First-principles data

V3Al [No. 123], under biaxial strain of -2.4% in the (100) plane; r2SCAN; computed E_gap 0.00 eV; vs lab value: unstrained V3Al (phase not stated): band gap = 0 eV (a metal, no gap)
Ta2BeCo3 [No. 166], in the Ta2BeNb3 lattice; r2SCAN+rVV10; computed E_gap 0.00 eV
MgHgZnTe3 [No. 25]; M06-SX; computed E_gap 1.61 eV
RbLi2InBr5Cl [No. 1], under an applied pressure of 1 GPa; DD-r2SCANH; computed E_gap 5.95 eV
AlSiP [No. 156]; GW (G₀W₀@PBE); computed E_gap 1.62 eV
TeAsCl [No. 186], +2.4% uniaxial strain parallel to [1-100]; HSE06+D3; computed E_gap 1.68 eV
Y2CuZnSb2O2 [P-4m2]; BEEF-vdW; computed E_gap 0.00 eV
NiTeO [No. 129]; HSE06 (remark: doubtful: it relaxed to a cell whose proportions differ from the given one's by over 8%); computed E_gap 0.00 eV